Calculated properties

crystal	system	method	remark	result
reaction Cu(cyclo[CCHCHCHCH])(P(CH3)3)* → Cu(P(CH3)3)* + cyclo[CCHCHCHCH]* on Cu(111)	-	harmonic transition-state theory on optB88-vdW//rev-vdW-DF2	the same calculation in rev-vdW-DF2 missed its lab check on barriers	log10(kf/s⁻¹) at 200 °C 4.5; log10(kf/s⁻¹) at 300 °C 6.1; log10(kf/s⁻¹) at 400 °C 7.3; log10(k_rev/s⁻¹) at 300 °C, per site at unit coverages 13.1
reaction Me-amd* + O* → CH3NC(CH3)NCH2* + OH* on Ru(10-15)	Me-amd: N,N'-dimethylacetamidinate	harmonic transition-state theory on optB88-vdW//rev-vdW-DF2	the same calculation in rev-vdW-DF2 missed its lab check on barriers	200 °C forward rate constant per site at unit coverages, log10(k/s⁻¹) -4.4; 300 °C forward rate constant per site at unit coverages, log10(k/s⁻¹) -1.5; 400 °C forward rate constant per site at unit coverages, log10(k/s⁻¹) 0.5; log10(k_rev/s⁻¹) at 300 °C, per site at unit coverages 0.4